First-principles data

## ScInSe2 (space group #166)
the RPA on a reaction (on r²SCAN's orbitals) results
RPA reaction energy for release of solid Se: 1.21 eV per Se atom

## Cu2CdSnSe3S (space group #8)
the RPA on a reaction (on r²SCAN's orbitals) results
RPA reaction energy for release of solid Se: 0.70 eV per Se atom

## Rb2TeSe2 (space group #36)
the RPA on a reaction (on r²SCAN's orbitals) results
RPA reaction energy for release of solid Se: 0.64 eV per Se atom